Task: estimate the PW91 result for WPd [P4/mmm, No. 123] (remark: doubtful: it includes the strain energy of another functional's geometry).
Answer: ΔH<sub>f</sub> 0.10 eV/atom

Q: What does MACE-MPA-0 (machine-learned potential) give for Ni<sub>4</sub>AgCuSn<sub>2</sub> [R-3m, No. 166]?
A: The ΔH<sub>f</sub> is -0.09 eV/atom.

Task: estimate the MACE-MPA-0 (machine-learned potential) result for Sr2RuTiO6 [I4/m].
Answer: ΔH<sub>f</sub> -2.62 eV/atom

Task: estimate the PBE result for CdSnO<sub>2</sub> [P4/mmm, No. 123].
Answer: ΔH<sub>f</sub> -0.91 eV/atom

Task: estimate the PBE result for ScRuB [P-62m, No. 189] (remark: doubtful: it includes the strain energy of another functional's geometry).
Answer: ΔH<sub>f</sub> -0.51 eV/atom

Task: estimate the rSCAN result for TaNiGeSi [Pm] (remark: doubtful: it includes the strain energy of another functional's geometry).
Answer: ΔH<sub>f</sub> -0.22 eV/atom

Task: estimate the r2SCAN result for PdIr<sub>3</sub>GeSi<sub>3</sub> [Pm, No. 6].
Answer: ΔH<sub>f</sub> -0.62 eV/atom

Task: estimate the PBE result for Pd<sub>2</sub>MgNiO<sub>4</sub> [C2/m, No. 12].
Answer: ΔH<sub>f</sub> -1.12 eV/atom

Q: What does PET-OMAD-S (machine-learned potential) give for Ge3S2Se [P-3m1]?
A: The ΔH<sub>f</sub> is -0.26 eV/atom.

Task: estimate the SevenNet-0+D3(BJ) (machine-learned potential) result for Sc5AlN6 [C2/m].
Answer: ΔH<sub>f</sub> -1.97 eV/atom

Q: What does PET-MAD-S 1.6 (machine-learned potential) give for In<sub>2</sub>GaAlSb<sub>4</sub> [Cm, No. 8]?
A: The ΔH<sub>f</sub> is -0.23 eV/atom.

Q: What does rev-vdW-DF2 give for PtCoSTe [R3m, No. 160]?
A: The ΔH<sub>f</sub> is -0.11 eV/atom.

Q: What does SCAN give for SnGeSiS<sub>6</sub> [Cc, No. 9] (remark: doubtful: it includes the strain energy of another functional's geometry)?
A: The ΔH<sub>f</sub> is -0.48 eV/atom.

Task: estimate the SevenNet-l3i5 (machine-learned potential) result for Ti<sub>2</sub>HfCN<sub>2</sub> [P3m1, No. 156].
Answer: ΔH<sub>f</sub> -1.50 eV/atom

Task: estimate the PBE result for Ta<sub>3</sub>SnTe<sub>6</sub> [P6<sub>3</sub>/mcm, No. 193].
Answer: ΔH<sub>f</sub> -0.29 eV/atom

Task: estimate the PBEsol result for MnPtNi<sub>2</sub> [Pmm2, No. 25] (remark: doubtful: it includes the strain energy of another functional's geometry).
Answer: ΔH<sub>f</sub> -0.17 eV/atom

Q: What does BLYP give for Pd<sub>2</sub>Ni<sub>2</sub>GeSi [P-6m2, No. 187] (remark: doubtful: it includes the strain energy of another functional's geometry)?
A: The ΔH<sub>f</sub> is -0.03 eV/atom.

Q: What does RPBE give for TaCo2Ni [Pmm2] (remark: doubtful: it includes the strain energy of another functional's geometry)?
A: The ΔH<sub>f</sub> is -0.07 eV/atom.

Task: estimate the PBE+D4 result for In2NP [Pmc21].
Answer: ΔH<sub>f</sub> -0.03 eV/atom

Q: What does PET-MAD-S 1.6 (machine-learned potential) give for Zr<sub>2</sub>S<sub>3</sub>Se [P3m1, No. 156] (remark: doubtful: it includes the strain energy of another functional's geometry)?
A: The ΔH<sub>f</sub> is -1.76 eV/atom.

Task: estimate the PBE+D3 result for In<sub>2</sub>AlAs<sub>2</sub>Sb [Imm2, No. 44].
Answer: ΔH<sub>f</sub> -0.22 eV/atom

Q: What does MACE-MPA-0 (machine-learned potential) give for HfGeSi<sub>2</sub>O<sub>8</sub> [P1, No. 1]?
A: The ΔH<sub>f</sub> is -2.72 eV/atom.

Task: estimate the PBE result for HfVTiN3 [P-3m1] (P-3m1 order with 0% unlike pairs) (remark: doubtful: it includes the strain energy of another functional's geometry).
Answer: ΔH<sub>f</sub> -1.45 eV/atom

Task: estimate the PBE result for KBiTi<sub>2</sub>O<sub>6</sub> [Pmm2, No. 25].
Answer: ΔH<sub>f</sub> -2.48 eV/atom

Task: estimate the PBE result for NaLiHg<sub>2</sub>Te<sub>2</sub> [P-3m1, No. 164].
Answer: ΔH<sub>f</sub> -0.34 eV/atom

Task: estimate the MACE-MPA-0 (machine-learned potential) result for Zn<sub>2</sub>PBr [P-6m2, No. 187] (remark: doubtful: it includes the strain energy of another functional's geometry).
Answer: ΔH<sub>f</sub> -0.02 eV/atom

Q: What does PBE give for Sc<sub>4</sub>Ga<sub>3</sub>BN<sub>8</sub> [Pm, No. 6]?
A: The ΔH<sub>f</sub> is -0.96 eV/atom.

Task: estimate the optB88-vdW result for IrPt<sub>3</sub>GeSi<sub>3</sub> [Pm, No. 6].
Answer: ΔH<sub>f</sub> -0.53 eV/atom

Task: estimate the SCAN result for W<sub>4</sub>STe<sub>7</sub> [P3m1, No. 156] (remark: doubtful: it includes the strain energy of another functional's geometry).
Answer: ΔH<sub>f</sub> -0.08 eV/atom

Task: estimate the PBE+D3(BJ) result for W<sub>2</sub>S<sub>3</sub>Te [Pmc2<sub>1</sub>, No. 26].
Answer: ΔH<sub>f</sub> -0.70 eV/atom

Task: estimate the r2SCAN result for HfTi3C4 [C2/m].
Answer: ΔH<sub>f</sub> -1.04 eV/atom

Q: What does r2SCAN give for aluminum orthotantalate [P2/c, No. 13] (remark: doubtful: it includes the strain energy of another functional's geometry)?
A: The ΔH<sub>f</sub> is -3.24 eV/atom.